Computed values

DD-RSH-CAM gives trigonal Hf1 O8 W2 (P-3m1) (biaxially strained by +2% in the (0001) plane) a computed minimum direct band gap of 6.526 eV.
PBEsol gives rhombohedral Ga2 O6 Sn1 Zn1 (R3) (under uniaxial strain of +3% in the [11-20] direction, other dimensions fixed) a computed minimum direct band gap of 1.564 eV.
Hartree-Fock gives Cu2CdGeSe2Te2 (C2) a computed minimum direct band gap of 6.888 eV.
DD-RSH-CAM gives UO2F2 (R-3m) a computed minimum direct band gap of 8.723 eV.